Simulation summary

crystal	case	functional	remark	log10 of the reaction rate per free site (s⁻¹) from the gas at 1 Torr and 25 °C	log10 of the reaction rate per free site (s⁻¹) from the gas at 1 Torr and 250 °C	log10 of the reaction rate per free site (s⁻¹) from the gas at 1 Torr and 600 °C	common logarithm of the elementary-step rate constant in s⁻¹ at 25 °C, referenced to the adsorbed state	common logarithm of the elementary-step rate constant in s⁻¹ at 250 °C, referenced to the adsorbed state
Si(100)-(2×1), with one Cl on each dimer atom	etch step Cl2(g) → Cl (held as an anion, near the surface but with no covalent bond to it) + Cl (on the site's own Si and its neighbour Si), with the surface's Si-Si (the named bond) parted (the first reaction of Cl2 near the Si-Si dimer bond of (*Ge)2(*SiCl)SiCl; Ge in place of two of the site's Si neighbours), 1.18 nm² cell	transition-state theory on r2SCAN+rVV10	this method missed its lab check on barriers; another bond may react more easily	-6.0	-2.4	-0.3	0.9	5.5